Al3 Co4 Ge1 in P4/mmm, at 10 gigapascals by LDA -> magnetization M 0.07 μB per atom
Li2BaCrO4 in I-42m, spins up-up-down-down by LDA -> magnetization M 0.00 μB per atom